Ag₃YbP₂S₈ (No. 15); r²SCAN; magnetic moment per atom: 0.00 Bohr magnetons per atom
Al₃Zn₂Ba₂ (No. 12); r²SCAN; absorptive part ε2 of the interband dielectric function averaged from 800 to 2500 nm: 27
PtMn₃Te₈ (No. 166); r2SCAN+rVV10; μ0M: 0.34 T; electron spin polarisation at εF: 55 %
TlAlP4O12 (C2/m); r²SCAN; energy above hull (E_hull): 0.0 meV per atom; cohesion energy: 5.36 eV/atom; mass per unit volume: 3.52 g cm⁻³; DFT+SOC formation energy: -2.388 eV/atom
NpCo₂Br₈ (No. 12); r2SCAN+U+rVV10; calculated band-gap energy: 1.00 eV
cerium scandate (No. 62); r2SCAN+U; mean atoms-in-molecules (AIM) basin volume for Ce: 17.4 Å3; mean atoms-in-molecules (AIM) basin volume for Sc: 8.1 Å3; mean atoms-in-molecules (AIM) basin volume for O: 13.4 Å3
Y₂AsP (No. 166); r²SCAN; mean atoms-in-molecules (AIM) charge on Y: 1.85 e; mean atoms-in-molecules (AIM) charge on As: -1.81 e; mean atoms-in-molecules (AIM) charge on P: -1.89 e
YNi6Si4 (P-6m2); r²SCAN; reflectance at 450 nm: 43 %; reflectance at 550 nm: 49 %; reflectance at 633 nm: 50 %; reflectance at 650 nm: 50 %